Computed values

Task: estimate the PBEsol result for Ge3C [P63mc].
Answer: density 5.580 g/cm³, mean distance to the nearest neighbour 2.130 Å, lattice constant a 3.593 Å, lattice constant c 12.24 Å and mean distance from the C site to its 4 nearest neighbours 2.115 Å